Computed values

Calculations on S on O's site next to Si on Hf's site in monoclinic HfO2 in P21/c (charge -1, spin 1/2, on the O site with 4 Hf at a mean 2.20 Å, about C1 symmetry, nucleus: O with 3 Hf at 2.08 to 2.15 Å, 2.72 Å from the atom with the most spin) with HSE06 (remark: this charge is never the stable one) yield a ¹⁷O principal hyperfine coupling constant (smallest in magnitude) of -32.6 MHz, a principal component of A(¹⁷O) with the second-largest magnitude of -32.9 MHz, a principal component of A(¹⁷O) with the largest absolute value of -42.3 MHz and a core contribution to the ¹⁷O Fermi contact term of 1.76 MHz.

Calculations on N on O's site next to Si on Zr's site in monoclinic ZrO2 in P21/c (charge +2, spin 1/2, on the O site with 3 Zr at a mean 2.09 Å, about C1 symmetry, nucleus: O with 1 Si at 1.71 Å and 2 Zr at 2.16 to 2.21 Å, 2.38 Å from the atom with the most spin) with HSE06 yield a ¹⁷O principal hyperfine coupling constant (smallest in magnitude) of -16.4 MHz, a principal component of A(¹⁷O) with the second-largest magnitude of -16.9 MHz, a principal component of A(¹⁷O) with the largest absolute value of -36.9 MHz and a core contribution to the ¹⁷O Fermi contact term of 5.02 MHz.

With HSE06, we obtain for V_Al-C_Al in alpha-Al2O3 in R-3c (charge +2, spin 2, about C1 symmetry, nucleus: O with 4 Al at 1.87 to 2.00 Å, 9.22 Å from the atom with the most spin) (remark: the ground state is unsure) a ¹⁷O principal hyperfine coupling constant (smallest in magnitude) of -0.90 MHz, a principal component of A(¹⁷O) with the second-largest magnitude of -1.15 MHz, a principal component of A(¹⁷O) with the largest absolute value of -20.0 MHz and a core contribution to the ¹⁷O Fermi contact term of 5.27 MHz.

Calculations on O_P-N_P in cubic InP in F-43m (charge 0, spin 1/2, about Cs symmetry, nucleus: O with 3 In at 2.19 to 2.20 Å, part of the defect, 3.15 Å from the atom with the most spin) with HSE06 yield a ¹⁷O principal hyperfine coupling constant (smallest in magnitude) of -95.3 MHz, a principal component of A(¹⁷O) with the second-largest magnitude of -95.6 MHz, a principal component of A(¹⁷O) with the largest absolute value of -111 MHz and a core contribution to the ¹⁷O Fermi contact term of 1.81 MHz.

With HSE06, we obtain for In on Sn's site next to N on O's site in rutile SnO2 in P42/mnm (charge +3, spin 1/2, about C1 symmetry, nucleus: O with 1 N at 1.34 Å and 2 Sn at 2.16 to 2.35 Å, 1.34 Å from the atom with the most spin) a ¹⁷O principal hyperfine coupling constant (smallest in magnitude) of 10.5 MHz, a principal component of A(¹⁷O) with the second-largest magnitude of 13.0 MHz, a principal component of A(¹⁷O) with the largest absolute value of -98.7 MHz and a core contribution to the ¹⁷O Fermi contact term of 29.6 MHz.

Calculations on Ir on Si's site in alpha-quartz SiO2 in P3221 (charge -2, spin 1/2, about C1 symmetry, nucleus: O with 1 Si at 1.58 Å and 1 Ir at 2.05 Å, part of the defect, 2.05 Å from the atom with the most spin) with HSE06 yield a ¹⁷O principal hyperfine coupling constant (smallest in magnitude) of 0.65 MHz, a principal component of A(¹⁷O) with the second-largest magnitude of 0.96 MHz, a principal component of A(¹⁷O) with the largest absolute value of 1.65 MHz and a core contribution to the ¹⁷O Fermi contact term of -0.82 MHz.

With HSE06, we obtain for a Cu_Hf center in hafnon (HfSiO4) (charge +1, spin 2, about C1 symmetry, nucleus: O with 1 Si at 1.62 Å, 1 Cu at 2.06 Å and 1 Hf at 2.17 Å, 2.06 Å from the atom with the most spin) (remark: a lower, rearranged state exists) a ¹⁷O principal hyperfine coupling constant (smallest in magnitude) of -5.02 MHz, a principal component of A(¹⁷O) with the second-largest magnitude of -5.11 MHz, a principal component of A(¹⁷O) with the largest absolute value of -27.7 MHz and a core contribution to the ¹⁷O Fermi contact term of 6.12 MHz.

Calculations on Na_Sr-Na_Sr in tetragonal SrTiO3 (charge -1, spin 1/2, about C1 symmetry, nucleus: O with 2 Ti at 2.07 Å and 2 Sr at 2.75 to 2.79 Å, with the most spin) with HSE06 (remark: this charge is never the stable one; some of the distortion may be the host's own) yield a ¹⁷O principal hyperfine coupling constant (smallest in magnitude) of 70.5 MHz, a principal component of A(¹⁷O) with the second-largest magnitude of 70.6 MHz, a principal component of A(¹⁷O) with the largest absolute value of -267 MHz and a core contribution to the ¹⁷O Fermi contact term of 96.9 MHz.